First-principles data

At the r2SCAN+rVV10 level, a surface Cu atom (bonded to 9 Cu, and to Br of the adsorbate; level with the adsorbate-free surface's top heavy atom; one of 3 alike) beside reacted HBr (split into Br (on Cu) and H (on Cu)) on bare (111)-oriented copper surface (at a coverage of 1.14/nm²) (remark: other products may be lower) shows a lower end of the Cu–Cu bond-length range of 2.49 Å, a length of the longest copper–copper bond of 2.59 Å and a Cu–Br bond length to the adsorbate of 2.49 Å.